DFT results

* GdYW2Si2C [No. 8]: r²SCAN net magnetic moment 0.00 μB per atom
* C20H30Li2N2O12 [No. 2]: r2SCAN + SOC valence spin splitting 0.00 meV, valence spin splitting coefficient α 0.00 eV Å, conduction spin splitting 0.00 meV, conduction spin splitting coefficient α 0.00 eV Å
* Ca8Mg2Zn [C2/m]: r²SCAN mean Bader basin volume (Ca) 21.4 Å³, mean Bader basin volume (Mg) 74.1 Å³, mean Bader basin volume (Zn) 69.1 Å³
* Ti2MnCoRh2Ga2 [No. 115]: r²SCAN plasma frequency 2.62 eV, rms Fermi velocity 3.23 ×10⁵ m/s, resistivity times mean free path 25.5 ×10⁻¹⁶ Ω m², lowest plasma frequency 2.58 eV, highest plasma frequency 2.64 eV, resistivity times mean free path along best axis 24.9 ×10⁻¹⁶ Ω m²
* WNi12Al3 [No. 123]: r²SCAN net magnetic moment 0.07 μB per atom
* Zr3SiC [Cmcm]: r²SCAN field gradient Vzz (Si) -1.11 ×10²¹ V/m², field gradient's asymmetry (Si) 0.66, field gradient Vzz (C) -0.35 ×10²¹ V/m², field gradient's asymmetry (C) 0.21
* HfTiMnIr [F-43m]: r²SCAN elastic constant (C11) 394 GPa, elastic constant (C12) 120 GPa, elastic constant (C44) 81.8 GPa
* Sr3Nb2O8 [No. 166]: r²SCAN (remark: elastically unstable) density 4.70 g/cm³